Compound	Symmetry	Case	Theory	Remark	On-site force constant of Fe (softest direction) [eV/Å²]	On-site force constant of Fe (intermediate direction) [eV/Å²]	On-site force constant of Fe (stiffest direction) [eV/Å²]
β-silicon nitride	P6₃/m	Fe at an interstitial site (Feᵢ), neutral, 2 unpaired electrons	DFT-PBEsol	rough, as an atom is too loosely held to be harmonic	1.4	1.4	2.1